MnAg3S4(100) surface (I-42m, tetragonal), film thickness 11.2 Å
functional: PBEsol+DMFT
largest lasting moment of a d shell in the paramagnet: 2.913 μB
largest instantaneous moment of a d shell: 3.255 μB

HfPt2Cu(100) surface (I4/mmm, tetragonal), film thickness 7.9 Å
functional: MS-B86bl
work function: 4.5 eV

AuInBi (P3m1, trigonal), neutral Au-on-Bi antisite (AuBi) (next to 4 Au, 3 Bi and 3 In), 36-atom simulation cell
functional: GGA-PBEsol
density of states within about 0.4 eV of the Fermi level: 0.389 states/eV per atom

NbSn2S6 (P-31m, trigonal), atomically thin sheet, 2L
functional: r2SCAN+D3(BJ)
remark: doubtful: the cells may differ in a second way, such as a distortion that only some of them made, so their differences needn't come from the stated change
work function: 6.0 eV

KZnP (P6_3/mmc, hexagonal)
functional: HSE06 hybrid DFT
calculated smallest direct gap: 1.640 eV

Y2IrGe (P2_1/m, monoclinic)
functional: DFT-LDA
remark: doubtful: it includes the strain energy of another functional's geometry
energy of formation: -0.9 eV per atom

B2 PdAl
functional: DFT-LDA
density of states within about 0.4 eV of the Fermi level: 0.338 states/eV per atom

MgI2 (P3m1), sheet, 4 layers
functional: rVV10
hole mass (harmonic mean over directions): 2.659 m_e

SrFeB(100) surface (P4/nmm, tetragonal), film thickness 3.7 Å
functional: optB88-vdW
density of states within about 0.2 eV of the Fermi level: 0.725 states/eV per atom

FeMn2Pd2Ni3 (P2/m, monoclinic)
functional: GGA-PBEsol
remark: not the ground state
density of states within about 0.4 eV of the Fermi level: 0.953 states/eV per atom
spin polarisation near the Fermi level: -33.11 %
shear modulus (Hill average): 78.83 GPa
Young's modulus (Hill average): 206.4 GPa
highest zone-centre vibration of the computed cell: 297.6 cm⁻¹
largest spin moment on one atom: 3.475 μB

La2Pt2In (P4/mbm, tetragonal)
functional: r2SCAN-L
density of states within about 0.4 eV of the Fermi level: 0.643 states/eV per atom

BaCu (R-3m), neutral Cu vacancy, 28-atom cell
functional: WC
remark: doubtful: the average over energy may be far from the value at the Fermi level itself, and can even change the other way
density of states within about 0.4 eV of the Fermi level: 0.667 states/eV per atom

HfTi2C3(100) surface (I4/mmm, tetragonal), film thickness 9.4 Å
functional: HSE06 hybrid DFT
work function: 3.6 eV

Cd3Zn2SSe4 (R3m, rhombohedral)
functional: optPBE-vdW
calculated smallest direct gap: 0.625 eV

TaMo2 (P4/mmm)
functional: SevenNet-0 (machine-learned potential)
elastic constant C44: 21.27 GPa
Poisson's ratio (Hill average): 0.436
longitudinal speed of sound in a polycrystal: 4.642 km/s
transverse speed of sound in a polycrystal: 1.559 km/s
elastic Debye temperature: 206.5 K

Mg2Ir3Zn3 (Amm2)
functional: GGA-PBEsol
elastic Debye temperature: 319.5 K

Ti6In2Se (Fm-3m, cubic)
functional: MACE-MPA-0+D3(BJ) (machine-learned potential)
Poisson's ratio (Hill average): 0.354
longitudinal speed of sound in a polycrystal: 5.303 km/s
transverse speed of sound in a polycrystal: 2.518 km/s
elastic Debye temperature: 322.3 K

CaCo4Sn6(001) surface (I-42m, tetragonal), film thickness 9.3 Å
functional: GGA-PBEsol
surface energy: 1.2 J/m²

chalcopyrite CuBSe2
functional: HSE06 hybrid DFT
calculated widest gap near the Fermi level: 2.386 eV
calculated gap between filled and empty levels: 2.386 eV

InGa4P2Sb3 (Cm), Sn substituting for Sb (next to 2 Ga and 2 In), 1 in 9
functional: HSE06 hybrid DFT
density of states within about 0.4 eV of the Fermi level: 0.053 states/eV per atom

Ti4SnBiN2 (P-6m2, hexagonal), neutral missing N atom (VN), 32-atom simulation cell
functional: BLYP
density of states within about 0.4 eV of the Fermi level: 0.710 states/eV per atom

CaYSeS(11-20) surface (R3m, rhombohedral), film thickness 5.9 Å
functional: TM
density of states within about 0.2 eV of the Fermi level: 0.557 states/eV per atom

Fe4As4TeSe3 (P1)
functional: r2SCAN meta-GGA
energy of formation: -0.2 eV per atom

CaLaS2 (P4/mmm)
functional: GGA-PBEsol
energy of formation: -2.2 eV per atom

TiPtSi2(100) surface (Pmn2_1, orthorhombic), film thickness 6.0 Å
functional: r2SCAN meta-GGA
density of states within about 0.2 eV of the Fermi level: 0.569 states/eV per atom

Rb3AuI2(100) surface (I4/mmm, tetragonal), film thickness 7.6 Å
functional: r2SCAN+D4
electron affinity: 1.8 eV

NaCl-type tin monoselenide, B substituting for Sn (BSn), substitution level 1/16
functional: r2SCAN+SOC
remark: doubtful
substitution energy: 1.8 eV

stibnite antimony sulfide, atomically thin sheet, 1 ML
functional: DFT-LDA
calculated smallest direct gap: 1.299 eV
observed: bulk Sb2S3 (Pnma): smallest direct gap = 1.72 eV (single crystal, direct, optical absorption)

HgPo (mercury polonide) (P3_121, trigonal), Cu substituting for Hg (CuHg), substitution level 1/12
functional: SCAN
calculated gap between filled and empty levels: 0.000 eV

CdGaBiTe (Cm)
functional: r2SCAN meta-GGA
volume: 34 Å³ per atom

K2SrCr2O8 (R-3m)
functional: HSE06 hybrid DFT
volume: 15 Å³ per atom

Hf2Zr2MoWIr2 (P-4m2)
functional: DFT-LDA
volume: 17 Å³ per atom